Simulation summary

1. Al3Zr5C (P63/mcm): r2SCAN reflectivity for light of wavelength 450 nm 51 %, reflectivity for light of wavelength 550 nm 50 %, reflectivity for light of wavelength 633 nm 53 %, reflectivity for light of wavelength 650 nm 55 %
2. PtNiCo2 (I-4m2): HSE06 calculated VBM–CBM gap 0.0 eV
3. BiCaLiCl6 (P-31c): r2SCAN shifted to the HSE06 gap + spin-orbit coupling E_onset (direct absorption, α = 1/μm) 3.96 eV, calculated excess of the optical onset over the energy gap 0.06 eV, E_onset (direct absorption, α = 10/μm) 3.96 eV, optical absorption coefficient for vertical transitions at a wavelength of 589 nm 0.00 per μm, limiting efficiency of a 0.5-micrometre-thick solar cell based on the direct absorption spectrum 0.0 %
4. RhNaK2Cl6 (P-3m1): r2SCAN+rVV10 energy above the convex hull 17 meV/atom, cohesive energy per atom 3.39 eV/atom, density 2.63 g/cc